We ran LAK ΔSCF on r2SCAN geometries on an O atom (neighbours Ga at 1.83 Å (which has 4 O), Zn at 1.91 Å (3 O), In at 2.14 Å (6 O)) in low-density amorphous InGaZnO4 (5.24 g/cm³) (quenched sample no. 3, free of defects) (remark: not checked against measurements; a learned potential made the glass) and found that its XPS chemical shift ΔE_b of the O 1s level relative to its mean in the defect-free film is 0.11 eV.